Computed values

amorphous HfO2 film surface with an areal OH density of 6.7/nm², reaction O-H* + HfCpCl3 → O-HfCl3* + CpH (HfCpCl3 = trichloro(cyclopentadienyl)hafnium) at a full inhibitor layer of acetic acid (bound by AcOH + OH* → C2H3O2* + H2O; 6.7 per nm²), less one molecule per cell,, surface cell area 1.19 nm², p = 10 Pa by transition-state theory on r2SCAN+rVV10 (remark: not checked against measurements; a lower path may exist; a surface atom is drawn up, over an unknown barrier; an unconfirmed saddle; one patch of a glass that a learned potential made; the top may be a constrained point on the way into the layer; with estimated vibrations) -> Arrhenius activation energy at 250 °C, relative to the adsorbed state 1.92 eV, log₁₀ of the Arrhenius prefactor for the surface reaction starting from the adsorbed state, in s⁻¹, at 250 °C 13.1, decadic logarithm of the rate coefficient in s⁻¹ for reaction out of the adsorbed state at 250 °C -5.4, decadic logarithm of the reverse reaction rate constant, k in s⁻¹, at 250 °C 1.6, log10 of the fraction of impinging molecules that react at 250 °C -12.8